Computed values

Within HSE06 on r2SCAN+rVV10 geometries, the polar Pca2₁ phase of Hf0.5Zr0.5O2 with 9.38 cat.% Pb and compensating vacancies on 4.69% of O sites (zero external stress, single Zr15Hf14Pb3O61 SQS cell, lowest-lying free (unconstrained) switching path found, 32-f.u. cell) (remark: not checked against measurements) is found to have a switching barrier of 52.2 meV per formula unit. Within ωB97M-V//ωB97X-D3(BJ), gaseous GeHF2 (name: difluorogermyl radical) is found to have a change in the cation's energy on relaxing from the neutral's geometry of -1.25 eV and a change in the anion's energy on relaxing from the neutral's geometry of -0.67 eV. Within HSE06 on r2SCAN geometries, an O atom (bonded to 2 Ga and 1 Zn; 2.78 Å from the defect) at an O vacancy holding one H (charge +1; as H on metal; the missing O was bonded to 2 Ga and 1 Zn; nearest metals Ga at 1.8 Å, Zn at 2.0 Å, Ga at 2.8 Å, Zn at 3.2 Å and In at 3.3 Å) in non-crystalline InGaZnO4 (remark: such values missed their lab check; a learned potential made the glass) is found to have a quadrupole coupling C_Q of ¹⁷O of 5.24 MHz. hexagonal AuLaGe (P6_3mc, hexagonal) (r2SCAN-optimized geometry) was studied in PBEsol + Boltzmann transport with a constant mean free path (remark: the same calculation in r2SCAN missed its lab check; the mean Hall coefficient's sign depends on the scattering that is assumed; so anisotropic that a polycrystal's value can lie far from the mean), where its ordinary weak-field Hall coefficient at 295 K (negative if electron-like) (field along a) equals -11.2 ×10⁻¹⁰ m³/C, its ordinary weak-field Hall coefficient at 295 K (negative if electron-like) (field along c) equals -3.59 ×10⁻¹⁰ m³/C and its ordinary weak-field Hall coefficient at 295 K (negative if electron-like) (averaged over directions) equals -8.63 ×10⁻¹⁰ m³/C. Within r2SCAN+rVV10 with HSE06 band edges, P at an interstitial site in 1T-HfS2 (remark: a lower state may be missing; the guest may have taken a host atom's site; a further charge may be stable) is found to have a highest stable charge of 3 e. the gas-phase dissociative electron attachment e⁻ + CoMe(CO) → CoMe⁻ + CO was studied in r2SCAN-D4//ωB97X-D3(BJ) (remark: not checked against measurements; a ground state's spin is unsure), where its thermochemical threshold energy at 0 K equals 1.19 eV. Within r2SCAN ΔSCF on r2SCAN+rVV10 geometries, a Cl atom (in Cl3Si; bonded to Si, and to Mo of the surface) of the adsorbed product of the step SiCl4 → SiCl3* + Cl* on clean Mo(110) (adsorbate coverage of 0.89 per nm²) (remark: not checked against measurements; the product may have lower forms) is found to have a core-level Cl 2p3/2 binding-energy shift (relative to Cl bonded to Si in gaseous SiCl4, after adding the adsorbate-free surface's work function) of -2.71 eV, an initial-state part of the Cl 2p3/2 shift (relative to Cl bonded to Si in gaseous SiCl4, after adding the adsorbate-free surface's work function) of 0.22 eV and a final-state (screening) part of the Cl 2p3/2 shift (relative to Cl bonded to Si in gaseous SiCl4, after adding the adsorbate-free surface's work function) of -2.93 eV. Within HSE06-D3//r2SCAN+rVV10, MoO2Cl2 on wurtzite-type ZnO(10-10) bearing 3.0 singly coordinated OH, 3.0 bridging OH and 3.0 molecular H2O per nm² (coverage 0.75 per nm², reacted: split into MoO3HCl (with OH from the surface, unbound) and Cl (on Zn), 1 Mo-Cl bond opened) (remark: not checked against measurements; other products may be lower) is found to have a reactive adsorption energy from the gas (negative if exothermic) of -1.67 eV.